Calculated properties

MoSiGe (P3212) by r2SCAN+SOC -> alloy formation enthalpy from the P6222 parent compounds MoSi2 and MoGe2 32.77 meV per atom